First-principles data

vanadium aluminum carbide V2AlC [P63/mmc], migration of the O interstitial by PBEsol on rescaled r2SCAN geometries (remark: not checked against measurements) → activation energy for migration in the (001) plane neglecting zero-point energy 1.97 eV, Em in the (001) plane (incl. r2SCAN ZPE) 1.94 eV
TiB2 [P6/mmm], C migration by the interstitial mechanism by RPBE on rescaled r2SCAN geometries (remark: not checked against measurements; one hop wasn't confirmed by a DFT saddle, so a barrier may be higher; reaching this path from the most stable site may cost more) → activation energy for migration in the (001) plane neglecting zero-point energy 0.11 eV, Em in the (001) plane (incl. r2SCAN ZPE) 0.05 eV
Ni2Al3 intermetallic [P-3m1], migration of the Ar interstitial by PBEsol on rescaled r2SCAN geometries (remark: not checked against measurements; reaching this path from the most stable site may cost more) → activation energy for migration in the (001) plane neglecting zero-point energy 0.97 eV, Em in the (001) plane (incl. r2SCAN ZPE) 0.96 eV
nickel silicide NiSi [Pnma], migration of the P interstitial, at rest P takes a site of Si and pushes that atom out by r2SCAN+rVV10 on rescaled r2SCAN geometries (remark: not checked against measurements; the lowest interstitial has a host atom off its site, which may take a high barrier to reach; in the undisturbed crystal it would dissolve less, bind to vacancies much more strongly and perhaps move faster; reaching this path from the most stable site may cost more) → activation energy for migration in the (001) plane neglecting zero-point energy 1.88 eV, Em in the (001) plane (incl. r2SCAN ZPE) 1.87 eV
tungsten silicide WSi2 [I4/mmm], migration of the S interstitial by r2SCAN+rVV10 on rescaled r2SCAN geometries (remark: not checked against measurements) → activation energy for migration in the (001) plane neglecting zero-point energy 1.05 eV, Em in the (001) plane (incl. r2SCAN ZPE) 1.03 eV
tungsten carbide WC [P-6m2], migration of the P interstitial, at rest P takes a site of C and pushes that atom out by PBEsol on rescaled r2SCAN geometries (remark: not checked against measurements; the small cell strains the interstitial, raising its energy; the small cell strains the saddle, raising its energy; the barrier within one plane is at rougher settings; one hop wasn't confirmed by a DFT saddle, so a barrier may be higher) → activation energy for migration in the (001) plane neglecting zero-point energy 1.80 eV, Em in the (001) plane (incl. r2SCAN ZPE) 1.78 eV
Zr [P63/mmc], C migration by the interstitial mechanism by PBEsol on rescaled r2SCAN geometries (remark: the same calculation in r2SCAN missed its lab check on diffusivities) → activation energy for migration in the (001) plane neglecting zero-point energy 1.99 eV, Em in the (001) plane (incl. r2SCAN ZPE) 1.95 eV
NbAl3 [I4/mmm], S migration by the interstitial mechanism by RPBE on rescaled r2SCAN geometries (remark: not checked against measurements; reaching this path from the most stable site may cost more) → activation energy for migration in the (001) plane neglecting zero-point energy 1.05 eV, Em in the (001) plane (incl. r2SCAN ZPE) 1.02 eV
zirconium boride ZrB2 [P6/mmm], migration of the C interstitial, on the way C takes a site of B and pushes that atom out by RPBE on rescaled r2SCAN geometries (remark: not checked against measurements) → activation energy for migration in the (001) plane neglecting zero-point energy 1.19 eV, Em in the (001) plane (incl. r2SCAN ZPE) 1.14 eV